[DFT-r2SCAN] La11AgAl6B60 (P4/mmm): atomic volume = 11.2 Å³ per atom
[DFT-r2SCAN] ThPd3Be2 (P6/mmm): atomic volume = 15.3 Å³ per atom
[r²SCAN+rVV10] MgCdTe2 (Pna21): atomic volume = 34.0 Å³ per atom
[DFT-r2SCAN] Mg4MnNbN6 (C2): atomic volume = 9.9 Å³ per atom